{"formula": "Co substituting for Si at the (113) twin boundary in C54 TiSi2", "case": "1.4 solute atoms per nm², with a the shortest axis and c the longest", "xc": "LAK + Landauer transport", "remark": "the same calculation in r2SCAN missed its lab check on pure metals' clean boundaries; the solute changed the boundary's structure; may not be converged", "ΔRA relative to the clean boundary [fΩ m²]": 0.24, "Sharvin-corrected specific resistance [fΩ m²]": 1.90, "R̄ [%]": 53.5, "area-normalised Landauer conductance, G/A [×10¹⁵ S/m²]": 0.2812}
{"formula": "Ru-for-Co substitution at the Σ5 (310)[001] STGB of fluorite-structured CoSi2", "case": "1.12 solute atoms per nm²", "xc": "PBEsol + Landauer transport", "remark": "the same calculation in r2SCAN missed its lab check on pure metals' clean boundaries; a lower structure may exist; may not be converged", "ΔRA relative to the clean boundary [fΩ m²]": 0.030, "Sharvin-corrected specific resistance [fΩ m²]": 2.25, "R̄ [%]": 64.6, "area-normalised Landauer conductance, G/A [×10¹⁵ S/m²]": 0.2866}
{"formula": "hydrogen-containing Σ = 3 (111)[1-10] symmetrical tilt (coherent twin) boundary in face-centred cubic Al", "case": "interstitial, 2.89 solute atoms per nm²", "xc": "LAK + Landauer transport", "remark": "the same calculation in r2SCAN missed its lab check on pure metals' clean boundaries; the solute hardly binds there; the solute's site lies off the boundary plane; may not be converged", "ΔRA relative to the clean boundary [fΩ m²]": 0.093, "Sharvin-corrected specific resistance [fΩ m²]": 0.227, "R̄ [%]": 23.8, "area-normalised Landauer conductance, G/A [×10¹⁵ S/m²]": 1.046}
{"formula": "Σ5 (310) symmetric tilt grain boundary about the [001] axis in L12 Al3Sc, with Co substituting for Sc", "case": "0.95 solute atoms per nm²", "xc": "r2SCAN + Landauer transport", "remark": "this method missed its lab check on pure metals' clean boundaries; may not be converged", "ΔRA relative to the clean boundary [fΩ m²]": 0.32, "Sharvin-corrected specific resistance [fΩ m²]": 2.11, "R̄ [%]": 55.0, "area-normalised Landauer conductance, G/A [×10¹⁵ S/m²]": 0.2603}
{"formula": "Zn at the Σ27 (115)[1-10] symmetric tilt grain boundary in fcc Cu", "case": "substituting for Cu, 3.01 solute atoms per nm²", "xc": "PBEsol + Landauer transport", "remark": "the same calculation in r2SCAN missed its lab check on pure metals' clean boundaries; may depend on the cell's size; may not be converged; the boundary changed form in its last relaxation", "ΔRA relative to the clean boundary [fΩ m²]": 0.014, "Sharvin-corrected specific resistance [fΩ m²]": 0.135, "R̄ [%]": 13.3, "area-normalised Landauer conductance, G/A [×10¹⁵ S/m²]": 0.9824}
{"formula": "F solute at the bcc W Σ13 (510)[001] STGB", "case": "interstitial, 3.91 solute atoms per nm²", "xc": "PBEsol + Landauer transport", "remark": "the same calculation in r2SCAN missed its lab check on pure metals' clean boundaries; may not be converged", "ΔRA relative to the clean boundary [fΩ m²]": 0.974, "Sharvin-corrected specific resistance [fΩ m²]": 1.73, "R̄ [%]": 62.4, "area-normalised Landauer conductance, G/A [×10¹⁵ S/m²]": 0.3607}
{"formula": "[1-10]-axis Σ11 (113) symmetric tilt CSL boundary with zinc solute atoms in body-centred cubic molybdenum", "case": "substituting for Mo, 1.01 solute atoms per nm²", "xc": "r2SCAN + Landauer transport", "remark": "this method missed its lab check on pure metals' clean boundaries; may not be converged", "ΔRA relative to the clean boundary [fΩ m²]": 0.029, "Sharvin-corrected specific resistance [fΩ m²]": 0.887, "R̄ [%]": 52.0, "area-normalised Landauer conductance, G/A [×10¹⁵ S/m²]": 0.5858}
{"formula": "Ni at the (10-13)[1-210] symmetric tilt grain boundary in hcp Ru", "case": "substituting for Ru, 2.25 solute atoms per nm²", "xc": "r2SCAN + Landauer transport", "remark": "this method missed its lab check on pure metals' clean boundaries; may not be converged", "ΔRA relative to the clean boundary [fΩ m²]": 0.046, "Sharvin-corrected specific resistance [fΩ m²]": 0.365, "R̄ [%]": 39.1, "area-normalised Landauer conductance, G/A [×10¹⁵ S/m²]": 1.071}